Calculated properties

| Formula | Space group | Theory | Density ρ [g/cc] | Energy relative to the most stable decomposition products [meV/atom] | Cohesion energy [eV atom⁻¹] | Electronic density of states at the Fermi level N(E_F) [per eV per atom] |
|---|---|---|---|---|---|---|
| CrGa3Te6 | #11 | r2SCAN+rVV10 | 5.63 | 17 | 3.17 | 0.21 |